Relaxed structures from a DFT study of interstitial Cu at the In core of the 30° Shockley partial in InP (F-43m)

They can include metastable forms and reference structures, such as a clean host or a free molecule. Learned potentials proposed many of the starting structures, and made any amorphous part.

The defect in the dipole's cell (CuIn288P288, charge -1), relaxed in r2SCAN:
577
Lattice="22.3452 -20.4671 0.9988 21.172 20.4671 -0.9253 0 0 16.707" pbc="T T T"
P 13.005 9.791 -0.403
In 27.542 7.226 -0.268
P 27.512 9.779 -0.261
In 15.434 10.628 -0.275
In 29.905 10.651 -0.341
P 17.896 6.386 -0.228
P 25.14 6.375 -0.203
In 20.313 7.225 -0.195
P 20.286 9.78 -0.208
In 22.697 10.628 -0.205
P 15.468 13.191 -0.248
P 22.7 13.183 -0.162
In 17.893 14.038 -0.171
In 25.105 14.035 -0.199
P 17.969 16.597 -0.076
P 25.132 16.59 -0.111
In 20.392 17.468 -0.054
In 15.855 0.441 0.036
In 22.932 0.413 0.018
P 13.518 -0.481 0.142
In 27.992 -2.984 0.232
In 13.548 -3.033 0.295
P 30.528 -7.227 0.392
P 32.975 -3.743 0.375
In 11.177 -6.563 0.487
In 32.949 -6.327 0.487
P 11.225 -4.049 0.498
P 8.737 -7.278 0.622
In 6.346 -3 0.742
In 35.416 -2.942 0.847
P 6.392 -0.439 0.877
In 4.059 0.472 0.997
P 42.965 -0.441 1.1
In 40.574 0.425 1.163
P 4.404 3.006 1.247
P 35.637 -0.402 1.271
In 6.859 3.833 1.308
P 6.921 6.392 1.421
In 35.937 3.896 1.516
P 9.973 -0.636 1.644
P 35.971 6.442 1.556
In 9.361 7.207 1.618
P 11.891 2.923 1.719
P 33.521 3.155 1.68
In 31.139 7.299 1.693
P 31.129 9.84 1.73
In 11.795 10.673 1.667
In 14.302 3.824 1.845
P 14.244 6.382 1.763
P 28.758 6.396 1.816
P 16.654 9.785 1.824
In 26.31 10.628 1.836
P 26.417 2.97 1.945
In 28.804 3.841 1.855
P 21.525 6.376 1.901
In 16.668 7.226 1.85
In 23.933 7.225 1.887
P 23.904 9.779 1.881
In 19.074 10.63 1.88
P 19.093 13.189 1.92
P 26.305 13.183 1.876
In 21.507 14.043 1.936
P 31.259 -0.458 1.952
P 19.186 2.974 1.953
In 21.596 3.821 1.965
P 21.568 16.601 2.031
In 23.979 17.469 2.003
P 24.168 -0.444 2.104
In 12.244 0.413 2.146
In 19.342 0.426 2.131
In 26.561 0.417 2.056
P 16.945 -0.429 2.185
In 33.498 0.675 2.183
P 19.526 -17.483 2.303
In 21.935 -16.618 2.253
P 22.004 -14.061 2.337
In 24.422 -13.21 2.342
In 21.995 -6.394 2.339
P 21.928 -3.839 2.263
In 17.101 -2.981 2.299
In 24.34 -2.995 2.27
In 17.205 -13.189 2.396
P 24.444 -10.651 2.372
P 17.202 -10.637 2.426
In 19.612 -9.793 2.375
In 26.866 -9.808 2.416
P 19.583 -7.238 2.358
P 26.856 -7.246 2.385
In 14.753 -6.404 2.448
P 14.709 -3.85 2.409
P 29.231 -3.837 2.355
In 31.651 -2.961 2.399
In 29.279 -6.398 2.46
In 9.963 -3.098 2.483
P 31.727 -10.682 2.562
In 12.376 -9.815 2.567
P 12.357 -7.268 2.611
P 34.164 -7.215 2.604
In 7.53 -6.428 2.716
In 36.601 -6.405 2.828
P 7.559 -3.88 2.78
In 7.824 0.431 2.809
P 36.663 -3.842 2.917
In 39.113 -3.016 3.018
P 2.974 -0.439 3.104
P 39.382 -0.464 3.234
In 0.587 0.436 3.163
In 37 0.367 3.342
P 8.133 2.931 3.379
P 37.086 2.951 3.575
In 10.592 3.725 3.749
P 10.584 6.311 3.727
In 34.776 7.269 3.661
In 32.346 3.999 3.783
P 32.342 6.522 3.785
In 13 7.212 3.834
P 13.007 9.787 3.773
In 29.919 10.672 3.825
P 30.014 2.982 3.934
In 27.549 7.24 3.908
P 27.524 9.793 3.916
In 15.431 10.635 3.903
P 15.457 13.2 3.931
P 15.527 2.97 3.971
In 17.952 3.816 4.026
In 25.216 3.827 4.03
P 17.888 6.374 3.95
P 25.149 6.381 3.974
In 20.305 7.221 3.984
P 20.287 9.779 3.969
In 22.699 10.633 3.973
P 22.716 13.192 4.013
In 17.883 14.038 4.011
In 25.124 14.052 3.979
In 30.097 0.413 4.051
P 22.818 2.97 4.061
P 17.947 16.597 4.115
P 25.191 16.612 4.063
In 20.368 17.462 4.128
P 27.725 -0.452 4.181
P 20.577 -0.44 4.206
In 15.657 0.425 4.235
In 22.965 0.418 4.182
P 23.128 -17.474 4.338
In 25.551 -16.611 4.342
In 20.717 -2.991 4.345
In 18.314 -16.628 4.399
P 25.628 -14.054 4.435
In 20.796 -13.209 4.43
P 23.208 -7.243 4.435
In 18.378 -6.396 4.449
P 18.317 -3.843 4.38
P 25.566 -3.846 4.378
In 27.985 -2.996 4.418
P 13.22 -0.436 4.369
P 18.385 -14.067 4.473
In 28.055 -13.209 4.5
P 20.811 -10.65 4.462
P 28.091 -10.644 4.516
In 16.003 -9.799 4.526
In 23.227 -9.802 4.457
P 15.975 -7.25 4.519
In 25.627 -6.404 4.462
In 13.477 -2.983 4.475
P 13.602 -10.658 4.623
In 30.52 -9.796 4.63
P 30.534 -7.218 4.568
P 32.992 -3.718 4.554
In 11.114 -6.353 4.671
In 32.954 -6.314 4.663
P 11.059 -3.765 4.692
P 8.73 -7.247 4.796
In 6.433 -2.996 4.91
In 35.47 -2.987 5.023
P 6.737 -0.438 5.002
In 33.666 0.603 4.962
In 4.294 0.43 5.138
P 42.882 -0.444 5.293
In 40.496 0.427 5.373
P 4.442 2.984 5.413
P 35.876 -0.486 5.485
In 6.883 3.818 5.463
P 6.932 6.381 5.583
In 35.976 3.863 5.705
P 35.962 6.417 5.74
In 9.366 7.206 5.785
In 11.795 10.671 5.84
P 11.841 2.885 5.925
P 33.521 3.139 5.876
P 14.23 6.359 5.945
In 31.118 7.325 5.87
P 31.124 9.86 5.907
In 14.271 3.793 6.035
In 28.818 3.833 6.021
P 28.754 6.39 5.994
In 16.656 7.215 6.025
P 16.65 9.777 5.997
In 26.308 10.622 6.014
P 31.427 -0.403 6.145
P 19.192 2.974 6.126
P 26.424 2.976 6.127
In 21.601 3.821 6.14
P 21.527 6.375 6.076
In 23.934 7.223 6.063
P 23.902 9.777 6.058
In 19.071 10.624 6.055
P 19.096 13.184 6.092
P 26.299 13.175 6.059
In 21.51 14.043 6.107
In 26.518 0.425 6.241
P 21.576 16.601 6.195
In 23.986 17.478 6.16
P 16.966 -0.437 6.281
P 24.139 -0.449 6.294
In 19.358 0.425 6.267
In 21.922 -16.615 6.43
P 21.922 -3.843 6.448
In 24.333 -3 6.449
P 19.509 -17.482 6.476
P 21.998 -14.057 6.513
In 24.415 -13.199 6.519
P 24.446 -10.64 6.547
P 19.579 -7.242 6.542
In 21.991 -6.398 6.52
P 14.709 -3.856 6.535
P 29.271 -3.802 6.533
In 17.1 -2.987 6.455
In 17.199 -13.2 6.574
P 17.198 -10.645 6.611
In 19.608 -9.798 6.556
In 26.871 -9.797 6.596
P 26.869 -7.232 6.561
In 14.759 -6.408 6.604
In 29.294 -6.377 6.637
In 31.716 -2.958 6.62
In 12.097 0.4 6.565
P 31.728 -10.684 6.735
In 12.376 -9.816 6.7
P 12.359 -7.271 6.698
P 34.162 -7.218 6.779
Cu 32.034 1.671 6.828
In 7.525 -6.445 6.907
In 9.926 -3.094 6.919
In 36.597 -6.409 7.021
P 7.528 -3.901 7.001
P 36.651 -3.848 7.135
In 39.092 -3 7.21
P 3.005 -0.427 7.192
In 7.681 0.451 7.234
In 0.611 0.436 7.279
P 39.314 -0.446 7.463
In 36.929 0.448 7.62
P 8.088 2.969 7.58
P 9.93 -0.627 7.749
P 37.107 2.999 7.788
In 34.79 7.31 7.841
In 10.562 3.744 7.941
P 10.574 6.325 7.906
P 13.005 9.79 7.948
In 32.396 4.086 8.05
P 32.345 6.58 7.964
In 12.995 7.215 8.01
In 29.903 10.653 8.012
P 15.557 2.974 8.144
P 30.068 2.956 8.083
P 17.895 6.386 8.125
In 27.546 7.221 8.093
P 20.285 9.781 8.146
P 27.514 9.775 8.095
In 15.434 10.627 8.079
In 22.696 10.629 8.149
P 15.469 13.191 8.107
P 22.814 2.967 8.241
In 17.968 3.834 8.197
In 25.215 3.821 8.214
P 25.143 6.374 8.153
In 20.311 7.226 8.159
P 22.7 13.184 8.192
In 17.893 14.039 8.183
In 25.105 14.036 8.156
P 25.132 16.59 8.242
P 27.703 -0.467 8.337
In 30.078 0.345 8.277
P 17.969 16.597 8.28
In 20.393 17.467 8.3
P 20.533 -0.434 8.391
In 15.856 0.441 8.389
In 22.934 0.414 8.372
P 23.134 -17.475 8.502
In 25.559 -16.614 8.499
In 20.701 -2.985 8.523
P 13.519 -0.48 8.495
In 18.341 -16.616 8.586
P 25.63 -14.057 8.599
In 20.8 -13.206 8.609
P 20.816 -10.649 8.64
In 23.23 -9.802 8.635
P 23.21 -7.245 8.612
In 18.366 -6.387 8.627
In 25.629 -6.407 8.638
P 18.295 -3.832 8.559
P 25.564 -3.85 8.552
In 13.548 -3.032 8.648
In 27.983 -3.014 8.593
P 18.389 -14.059 8.653
In 28.06 -13.223 8.667
P 28.09 -10.656 8.69
In 15.994 -9.784 8.704
P 15.958 -7.232 8.699
P 30.528 -7.228 8.746
P 13.581 -10.61 8.799
In 30.517 -9.805 8.805
In 11.177 -6.562 8.839
In 32.952 -6.342 8.846
P 32.991 -3.754 8.758
P 11.225 -4.048 8.851
P 8.737 -7.277 8.975
In 6.347 -3.002 9.095
In 35.432 -2.932 9.214
P 6.393 -0.44 9.23
In 4.06 0.471 9.35
P 42.965 -0.441 9.456
In 40.573 0.422 9.523
P 35.618 -0.394 9.637
P 4.404 3.005 9.599
In 6.859 3.833 9.661
P 6.921 6.391 9.773
In 35.945 3.9 9.895
P 35.972 6.447 9.916
P 9.973 -0.636 9.996
In 9.361 7.205 9.971
In 11.796 10.666 10.021
P 11.891 2.923 10.072
P 33.535 3.145 10.066
P 14.243 6.382 10.117
In 31.125 7.327 10.088
P 31.126 9.862 10.092
In 14.301 3.824 10.198
In 28.857 3.803 10.225
P 28.768 6.367 10.165
In 16.667 7.226 10.204
In 23.933 7.225 10.242
P 16.654 9.785 10.178
P 23.904 9.78 10.234
In 19.073 10.63 10.233
In 26.31 10.628 10.191
P 26.306 13.183 10.229
P 19.186 2.975 10.306
P 26.447 2.968 10.294
In 21.595 3.821 10.319
P 21.525 6.376 10.254
P 19.093 13.189 10.274
In 21.507 14.043 10.29
P 31.271 -0.474 10.351
In 26.549 0.416 10.44
P 21.569 16.601 10.385
In 23.98 17.469 10.357
P 16.946 -0.428 10.538
P 24.159 -0.447 10.463
In 12.244 0.413 10.499
In 19.344 0.426 10.486
In 21.939 -16.619 10.605
P 21.924 -3.84 10.616
In 24.336 -2.998 10.626
P 19.531 -17.485 10.655
P 22.004 -14.062 10.689
In 24.422 -13.212 10.695
P 24.443 -10.653 10.725
In 19.612 -9.792 10.73
P 26.853 -7.251 10.739
P 19.582 -7.238 10.711
In 21.994 -6.395 10.694
P 29.227 -3.846 10.715
In 17.102 -2.979 10.652
In 33.507 0.665 10.675
In 17.207 -13.187 10.754
P 17.203 -10.636 10.78
In 26.865 -9.812 10.77
In 14.755 -6.401 10.802
In 29.276 -6.406 10.817
P 14.709 -3.847 10.762
In 9.963 -3.098 10.836
In 31.649 -2.977 10.775
P 31.727 -10.684 10.915
In 12.378 -9.808 10.923
P 12.358 -7.262 10.964
P 34.167 -7.223 10.961
In 7.531 -6.429 11.071
P 7.559 -3.881 11.133
In 36.602 -6.404 11.184
In 7.825 0.431 11.162
P 36.666 -3.842 11.281
In 39.114 -3.012 11.375
P 2.976 -0.439 11.457
In 0.589 0.435 11.517
P 39.372 -0.461 11.591
In 36.986 0.374 11.704
P 8.132 2.931 11.732
P 37.107 2.958 11.938
In 34.776 7.281 12.022
In 10.592 3.724 12.102
P 10.584 6.31 12.081
P 13.007 9.785 12.129
In 32.383 3.998 12.182
P 32.346 6.523 12.152
In 13 7.21 12.189
In 29.917 10.676 12.193
P 15.526 2.97 12.324
P 30.047 2.96 12.312
P 17.887 6.373 12.303
P 25.152 6.378 12.324
In 20.305 7.221 12.337
In 27.555 7.23 12.257
P 20.287 9.779 12.322
P 27.526 9.787 12.266
In 15.431 10.633 12.257
In 22.699 10.633 12.326
P 15.458 13.198 12.285
In 25.124 14.052 12.332
P 22.822 2.97 12.41
In 17.951 3.816 12.379
In 25.224 3.824 12.377
P 22.716 13.192 12.367
In 17.884 14.038 12.365
P 25.192 16.613 12.417
P 27.728 -0.456 12.548
In 22.965 0.418 12.543
In 30.116 0.38 12.47
P 17.949 16.597 12.47
In 20.37 17.462 12.482
P 20.576 -0.439 12.561
In 15.657 0.425 12.588
P 23.13 -17.474 12.692
In 25.552 -16.612 12.695
P 18.317 -3.841 12.734
P 25.559 -3.849 12.732
In 20.717 -2.99 12.7
P 13.22 -0.435 12.722
In 18.326 -16.626 12.754
P 18.39 -14.064 12.828
P 25.627 -14.055 12.788
In 20.8 -13.208 12.784
P 20.812 -10.649 12.816
In 23.228 -9.802 12.81
P 23.206 -7.244 12.789
In 18.379 -6.394 12.803
In 25.625 -6.407 12.816
In 13.477 -2.983 12.829
In 27.976 -3.001 12.777
In 28.054 -13.211 12.854
P 28.09 -10.647 12.87
In 16.005 -9.795 12.881
P 15.976 -7.246 12.873
P 30.532 -7.224 12.924
P 32.993 -3.737 12.91
P 13.603 -10.648 12.978
In 30.519 -9.8 12.984
In 11.114 -6.352 13.027
In 32.953 -6.324 13.019
P 11.059 -3.764 13.046
P 8.729 -7.244 13.154
In 6.434 -2.996 13.264
In 35.46 -2.974 13.378
P 6.738 -0.438 13.356
In 4.295 0.43 13.492
In 33.591 0.659 13.48
P 42.884 -0.444 13.646
In 40.498 0.428 13.724
P 35.833 -0.469 13.831
P 4.442 2.984 13.767
In 6.883 3.817 13.817
P 6.932 6.38 13.937
In 35.96 3.903 14.037
P 35.979 6.449 14.094
In 9.365 7.205 14.139
P 33.573 3.105 14.225
In 11.795 10.67 14.195
P 11.841 2.885 14.279
P 14.23 6.359 14.299
P 28.756 6.393 14.344
In 31.133 7.311 14.253
P 31.126 9.85 14.266
In 14.271 3.793 14.389
In 28.807 3.836 14.368
P 21.527 6.375 14.428
In 16.656 7.214 14.379
In 23.935 7.221 14.413
P 16.651 9.776 14.351
P 23.902 9.776 14.409
In 19.071 10.624 14.408
In 26.309 10.62 14.363
P 19.097 13.183 14.446
P 26.299 13.174 14.411
P 31.473 -0.386 14.532
P 19.192 2.974 14.478
P 26.417 2.97 14.474
In 21.602 3.821 14.489
In 21.51 14.043 14.46
P 21.577 16.601 14.549
In 23.986 17.478 14.514
P 16.964 -0.437 14.635
In 19.356 0.425 14.622
In 26.529 0.416 14.619
P 24.144 -0.448 14.652
P 19.515 -17.481 14.832
In 21.926 -16.615 14.785
P 21.922 -3.841 14.803
In 17.1 -2.988 14.809
In 24.333 -2.998 14.806
P 22 -14.057 14.867
In 17.212 -13.185 14.929
In 24.416 -13.199 14.873
P 24.445 -10.642 14.901
In 19.614 -9.791 14.91
P 19.582 -7.237 14.896
P 26.865 -7.237 14.915
In 21.993 -6.395 14.875
P 14.709 -3.857 14.889
P 29.258 -3.816 14.884
In 31.68 -2.914 14.931
In 12.096 0.4 14.918
P 17.205 -10.634 14.965
In 26.869 -9.799 14.95
In 14.758 -6.409 14.959
In 29.289 -6.382 14.991
P 31.728 -10.685 15.089
In 12.374 -9.817 15.058
P 12.359 -7.271 15.053
P 34.162 -7.22 15.135
In 7.524 -6.442 15.264
In 9.926 -3.094 15.273
In 36.597 -6.407 15.372
P 7.527 -3.899 15.356
P 36.65 -3.847 15.481
P 3.006 -0.427 15.545
In 39.091 -2.999 15.562
In 0.612 0.437 15.632
In 7.681 0.451 15.588
P 39.313 -0.444 15.812
In 36.928 0.456 15.943
P 8.088 2.969 15.934
P 9.929 -0.627 16.104
P 37.104 3.009 16.118
In 34.763 7.29 16.191
In 10.562 3.745 16.295
In 32.353 3.922 16.295
P 10.574 6.325 16.26
P 32.351 6.469 16.31
In 12.996 7.216 16.364
In 30.16 0.458 16.542
P 15.558 2.974 16.497
P 29.995 3.005 16.466
P 22.808 2.966 16.592
In 17.969 3.834 16.55
In 25.208 3.821 16.559
P 20.531 -0.435 16.745
P 27.777 -0.437 16.689
P 23.135 -17.475 16.858
In 18.336 -16.616 16.937
In 25.559 -16.614 16.854
P 18.294 -3.834 16.913
P 25.574 -3.84 16.905
In 20.7 -2.986 16.878
P 18.394 -14.057 17.007
P 25.63 -14.056 16.954
In 20.803 -13.204 16.964
In 28.061 -13.222 17.021
P 28.091 -10.655 17.044
P 20.819 -10.646 16.994
In 23.233 -9.798 16.989
P 23.215 -7.241 16.966
In 18.363 -6.389 16.982
In 25.633 -6.397 16.991
In 15.987 -9.791 17.057
P 15.955 -7.237 17.053
P 13.575 -10.625 17.154
In 30.517 -9.803 17.159
